First-principles data

monoclinic BaNb2O6 (barium niobium oxide) (#12) / LDA / formation energy -3.22 eV per atom
rhombohedral Ga2AlBP4 (#160) / HSE06 / formation energy -0.36 eV per atom